compound & space group & case & functional & remark & maximum zone-center phonon frequency (no LO-TO splitting) [cm-1] & experiment \\
\hline
ClCsO6Pd & P312, #149 & - & PBEsol & without LO-TO splitting & 709 & - \\
MoNi3 & I4/mmm, #139 & on the lattice of MoPt3 & MACE-MPA-0 (machine-learned potential) & without LO-TO splitting & 132 & - \\
F6GaIn2Na & R-3m, #166 & - & r2SCAN & without LO-TO splitting & 522 & - \\
Se2TaTe2W & P3m1, #156 & +1% biaxial strain in the (0001) plane & r2SCAN+rVV10 & without LO-TO splitting & 269 & - \\
O7Si2SrTi & Cmcm, #63 & +0.75% uniaxial strain along [001] & PBEsol & without LO-TO splitting & 1224 & - \\
rock-salt PbSe & Fm-3m & - & LDA & without LO-TO splitting & 57 & zone-centre TO phonon = 44 cm⁻¹ (NaCl type, 77 K) \\
Sb4O2S2TeSe & Cm & +1% uniaxial strain along [010] & r2SCAN+D3(BJ) & without LO-TO splitting & 585 & - \\
BaF6Si & R-3m, #166 & +3% uniaxial strain along [0001] & PBEsol & without LO-TO splitting & 694 & - \\